Computed values

compound & space group & system & method & remark & result \\
\hline
diamond-cubic Ge & Fd-3m & Nb on Ge's site, charge +1, Nb relaxed off the site, like an interstitial beside a vacancy, no free-carrier scattering, 1e20 defects/cm³ & r2SCAN + T-matrix and Boltzmann transport & this method missed its lab check on dopants that give free carriers; rough, as its electronic state depends on the k-points & lattice thermal conductivity at 300 K (free paths limited by boundaries to 20 nm) 5.11 W/(m K); lattice thermal conductivity at 300 K (free paths limited by boundaries to 100 nm) 8.41 W/(m K); lattice thermal conductivity at 300 K (free paths limited by boundaries to 1000 nm) 14.2 W/(m K) \\
4H-SiC & P63mc & La on C's site, 4H polytype, hexagonal (h) C site, charge +3, La relaxed off the site, no free-carrier scattering, 1e20 defects/cm³, averaged over directions & r2SCAN + T-matrix and Boltzmann transport & this method missed its lab check on dopants that give free carriers; the defect's scattering is probably a little low & lattice thermal conductivity at 300 K (free paths limited by boundaries to 20 nm) 20.4 W/(m K); lattice thermal conductivity at 300 K (free paths limited by boundaries to 100 nm) 36.3 W/(m K); lattice thermal conductivity at 300 K (free paths limited by boundaries to 1000 nm) 50.9 W/(m K) \\
α-Al2O3 & R-3c & C on O's site, neutral, 2 unpaired electrons, 1e20 defects/cm³ & HSE06 (partly with r2SCAN force constants) + T-matrix and Boltzmann transport & the same calculation in r2SCAN missed its lab check; leaves out scattering by the defect's spin or reorientation & lattice thermal conductivity at 300 K (perpendicular to c) 34.6 W/(m K); lattice thermal conductivity at 300 K (along c) 36.0 W/(m K) \\
β-gallium oxide & C2/m, #12 & Ni$_{Ga}$ center, octahedral Ga site, charge +1, no free-carrier scattering, 1e20 defects/cm³, axes b < c < a & r2SCAN + T-matrix and Boltzmann transport & this method missed its lab check on dopants that give free carriers; the defect's scattering is probably a little low; the change in the bonds probably reaches beyond the atoms calculated & lattice thermal conductivity at 300 K (along a) 13.6 W/(m K); lattice thermal conductivity at 300 K (along b) 21.6 W/(m K); lattice thermal conductivity at 300 K (perpendicular to a and b) 17.4 W/(m K) \\
cubic boron arsenide & F$\bar{4}$3m, #216 & Co$_{i}$ center, charge +1, 2 unpaired electrons, no free-carrier scattering, 1e20 defects/cm³ & PBEsol (partly with r2SCAN force constants) + T-matrix and Boltzmann transport & the same calculation in r2SCAN missed its lab check on dopants that give free carriers; leaves out scattering by the defect's spin or reorientation; from a small supercell, whose images affect the defect strongly & lattice thermal conductivity at 300 K (free paths limited by boundaries to 20 nm) 17.5 W/(m K); lattice thermal conductivity at 300 K (free paths limited by boundaries to 100 nm) 43.9 W/(m K); lattice thermal conductivity at 300 K (free paths limited by boundaries to 1000 nm) 85.2 W/(m K) \\
zincite (zinc oxide) & - & N$_{O}$ center, neutral, 1 unpaired electron, averaged over directions & HSE06 (partly with r2SCAN force constants) + T-matrix and Boltzmann transport & the same calculation in r2SCAN missed its lab check; leaves out scattering by the defect's spin or reorientation; the change in the bonds probably reaches beyond the atoms calculated & lattice thermal conductivity at 300 K (1e17 defects/cm³) 54.1 W/(m K); lattice thermal conductivity at 300 K (1e18 defects/cm³) 53.8 W/(m K); lattice thermal conductivity at 300 K (1e19 defects/cm³) 51.0 W/(m K); lattice thermal conductivity at 300 K (1e20 defects/cm³) 36.8 W/(m K); lattice thermal conductivity at 300 K (1e21 defects/cm³) 15.0 W/(m K) \\
c-silicon & - & Rh$_{Si}$ center, neutral, 1 unpaired electron & HSE06 (partly with r2SCAN force constants) + T-matrix and Boltzmann transport & the same calculation in r2SCAN missed its lab check; leaves out scattering by the defect's spin or reorientation; rough, as it's largely extrapolated to long waves; rough, as its electronic state depends on the k-points & lattice thermal conductivity at 300 K (1e21 defects/cm³) 9.77 W/(m K) \\
zinc-blende GeSi & F-43m & interstitial Cr, ordered model, charge +1, 5 unpaired electrons, no free-carrier scattering, 1e20 defects/cm³ & r2SCAN + T-matrix and Boltzmann transport & this method missed its lab check on dopants that give free carriers; leaves out scattering by the defect's spin or reorientation; the real, disordered material conducts heat much less well & lattice thermal conductivity at 300 K (free paths limited by boundaries to 20 nm) 8.24 W/(m K); lattice thermal conductivity at 300 K (free paths limited by boundaries to 100 nm) 17.7 W/(m K); lattice thermal conductivity at 300 K (free paths limited by boundaries to 1000 nm) 33.8 W/(m K) \\
ZnInGaO4 & R3m & Ce on In's site, ordered model, charge +1, no free-carrier scattering, 1e20 defects/cm³, averaged over directions & HSE06 (partly with r2SCAN force constants) + T-matrix and Boltzmann transport & the same calculation in r2SCAN missed its lab check on dopants that give free carriers; the defect's scattering is probably a little low; the real, disordered material conducts heat much less well & lattice thermal conductivity at 300 K (free paths limited by boundaries to 20 nm) 5.44 W/(m K); lattice thermal conductivity at 300 K (free paths limited by boundaries to 100 nm) 9.60 W/(m K); lattice thermal conductivity at 300 K (free paths limited by boundaries to 1000 nm) 16.1 W/(m K) \\
zincblende indium phosphide & F$\bar{4}$3m, #216 & Al$_{i}$ center, charge +2, 1 unpaired electron, no free-carrier scattering, 1e20 defects/cm³ & HSE06 (partly with r2SCAN force constants) + T-matrix and Boltzmann transport & the same calculation in r2SCAN missed its lab check on dopants that give free carriers; the defect's scattering is probably a little low; leaves out scattering by the defect's spin or reorientation & lattice thermal conductivity at 300 K (free paths limited by boundaries to 20 nm) 3.43 W/(m K); lattice thermal conductivity at 300 K (free paths limited by boundaries to 100 nm) 7.12 W/(m K); lattice thermal conductivity at 300 K (free paths limited by boundaries to 1000 nm) 15.5 W/(m K) \\
zincblende boron nitride & - & Co$_{B}$ center, neutral, 2 unpaired electrons, 1e20 defects/cm³ & PBEsol (partly with r2SCAN force constants) + T-matrix and Boltzmann transport & the same calculation in r2SCAN missed its lab check; leaves out scattering by the defect's spin or reorientation; rough, as its electronic state depends on the k-points; the force constants are rough; sensitive to a small gap between the defect's levels & lattice thermal conductivity at 300 K (with only the defect's mass change) 384 W/(m K); lattice thermal conductivity at 300 K (with only the defect's force-constant change) 399 W/(m K) \\
sphalerite zinc selenide & - & Al$_{Zn}$ center, charge +1, no free-carrier scattering, 1e20 defects/cm³ & HSE06 (partly with r2SCAN force constants) + T-matrix and Boltzmann transport & the same calculation in r2SCAN missed its lab check on dopants that give free carriers & lattice thermal conductivity at 300 K (with only the defect's mass change) 16.3 W/(m K) \\
zincblende boron phosphide & F$\bar{4}$3m, #216 & As$_{i}$ center, charge +1, no free-carrier scattering, 1e20 defects/cm³ & HSE06 (partly with r2SCAN force constants) + T-matrix and Boltzmann transport & the same calculation in r2SCAN missed its lab check on dopants that give free carriers; from a small supercell, whose images affect the defect strongly & lattice thermal conductivity at 300 K (free paths limited by boundaries to 20 nm) 25.1 W/(m K); lattice thermal conductivity at 300 K (free paths limited by boundaries to 100 nm) 49.4 W/(m K); lattice thermal conductivity at 300 K (free paths limited by boundaries to 1000 nm) 71.8 W/(m K) \\
monoclinic hafnium oxide & P2$_1$/c, #14 & Co$_{Hf}$ center, charge -2, 3 unpaired electrons, no free-carrier scattering, 1e20 defects/cm³, axes a < b < c & PBEsol (partly with r2SCAN force constants) + T-matrix and Boltzmann transport & the same calculation in r2SCAN missed its lab check on dopants that give free carriers; the defect's scattering is probably a little low; leaves out scattering by the defect's spin or reorientation; the host's anharmonic force constants fit less well than usual & lattice thermal conductivity at 300 K (along a) 11.0 W/(m K); lattice thermal conductivity at 300 K (along b) 12.6 W/(m K); lattice thermal conductivity at 300 K (perpendicular to a and b) 9.62 W/(m K) \\
bixbyite indium oxide & - & C$_{i}$ center, charge +4, no free-carrier scattering & PBEsol (partly with r2SCAN force constants) + T-matrix and Boltzmann transport & the same calculation in r2SCAN missed its lab check on dopants that give free carriers; the defect's scattering is probably a little low & lattice thermal conductivity at 300 K (1e17 defects/cm³) 12.8 W/(m K); lattice thermal conductivity at 300 K (1e18 defects/cm³) 12.7 W/(m K); lattice thermal conductivity at 300 K (1e19 defects/cm³) 11.8 W/(m K); lattice thermal conductivity at 300 K (1e20 defects/cm³) 8.08 W/(m K) \\